crystal, space group, case, functional, remark, result
BaSrPdAg intermetallic, #38, -1% biaxial strain in the (001) plane, vdW-DF-cx, -, density of electronic states g(E) within roughly 0.2 eV on either side of the Fermi level 0.491 states/eV per atom; average electron speed at the Fermi level 5.217 10⁵ m/s; elastic strain energy 1.220 meV atom⁻¹; mean in-plane stress (negative in compression) -0.644 GPa
ScAlN2, R3m, "+3% biaxial strain in the (0001) plane, other dimensions held", r2SCAN meta-GGA, -, minimum optical phonon frequency ω_min at the Γ point (imaginary modes negative) 186.1 1/cm
Ti3Mo2 intermetallic, #139, -, DFT (PBEsol), -, density of electronic states g(E) within roughly 0.2 eV on either side of the Fermi level 1.614 states/eV per atom; C11 225.9 GPa; C12 116.8 GPa; C13 125.4 GPa; C33 197.3 GPa; C44 -12.76 GPa
HfZrMo2Si2, Cm, -, HSE06 hybrid DFT, -, density of electronic states g(E) within roughly 0.2 eV on either side of the Fermi level 0.378 states/eV per atom
SnGeS4, #112, -, PET-OMat-S (machine-learned potential), -, V/N 26.6 Å^3/atom
SrCaMgTe3 (strontium calcium magnesium telluride), #15, -, PET-OMat-S (machine-learned potential), -, V/N 32.5 Å^3/atom
Ba2RuCdO6 (barium ruthenium cadmium oxide), #12, -, HSE06 hybrid DFT, doubtful: the cell isn't fully relaxed, V/N 14.2 Å^3/atom
TiAu4, I4/m, +1.6% biaxial strain in the (110) plane, PET-OMAD-S (machine-learned potential), -, minimum optical phonon frequency ω_min at the Γ point (imaginary modes negative) 70.24 1/cm
BeHgZn2S4 (beryllium mercury zinc sulfide), #160, -, DFT (PBEsol), doubtful, direction-averaged optical dielectric constant 6.853; static refractive index n(0) averaged over directions 2.618
NaTaOCl4, #5, -, SevenNet-0+D3(BJ) (machine-learned potential), -, V/N 22.4 Å^3/atom
Sc2InS (scandium indium sulfide), #166, -, DFT (PBEsol), -, V/N 20.2 Å^3/atom
Sn4SSe2Te, R3m, on the lattice of Pb4SSe2Te, HSE06 hybrid DFT, -, calculated band-gap energy 0.51 eV